DFT results

Within HSE06 hybrid DFT, SrNiGe2 [Cmmm] is found to have a calculated bandgap of 0.00 eV.
a Ge3C2(1 1 0) slab [Imm2] (11.4-Å-thick slab) was studied in HISS+SOC, where its calculated bandgap equals 0.69 eV.
Within r2SCAN meta-GGA, CdZn2STeSe [I212121] is found to have a calculated bandgap of 0.68 eV.
an Au4Ag3Al(1 1 0) slab [P4/mmm] (8.4-Å-thick slab) was studied in HSE06 hybrid DFT, where its calculated bandgap equals 0.00 eV.
Within HSE06 hybrid DFT, a FePt4Pd(1 0 1) slab [P4/mmm] (10.6-Å-thick slab) is found to have a calculated bandgap of 0.00 eV.
a copper molybdate-III(0 1 0) slab (4.8-Å-thick slab) was studied in PBEsol+SOC (remark: not the ground state), where its calculated bandgap equals 0.16 eV.
Within N12-SX, a sheet of Bi2S2Se [R-3m] (2 layers) is found to have a calculated bandgap of 1.73 eV.
Within r2SCAN meta-GGA, a CaYPt2(1 1 0) slab [P4/mmm] (9.8-Å-thick slab) is found to have a calculated bandgap of 0.00 eV.